Calculated properties

crystal & space group & method & E$_f$ [eV/atom] \\
\hline
Ru3As & Pm-3n & SevenNet-0 (machine-learned potential) & 0.2 \\